At the r2SCAN+rVV10 level, the etch step (*Ge)2(*SiCl)GeCl → (*Ge)2GeCl2 + *Si (Cl moving from its neighbour; once the site has reacted with 1 Cl2) on bare Si0.5Ge0.5(100), with buckled dimers (p(2×2)) (1.22 nm² cell) (remark: one random arrangement of the alloy) shows a change in outward dipole moment per cell from the initial surface to the transition state of -0.05 e Å, a Hirshfeld charge on the reacting Si atom at the transition state of 0.09 e, a Hirshfeld charge on the reacting Ge atom at the transition state of 0.14 e and a Hirshfeld charge on the reacting Cl atom at the transition state of -0.13 e.
According to r2SCAN+rVV10, the reaction Si2Cl6(g) → Si2Cl5* + Cl* (dissociative adsorption) at the two atoms of one dimer (bare Si and bare Si) on Si(001) 2x1 (rest of the surface covered with Cl) (slab area 2.36 nm² per cell) has a change in outward dipole moment per cell from the initial surface to the transition state of 0.15 e Å, a Hirshfeld charge on the reacting Cl atom in the transition state of 0.04 e and a change in the supercell dipole normal to the surface (positive outward), products adsorbed vs. before the step of 0.00 e Å.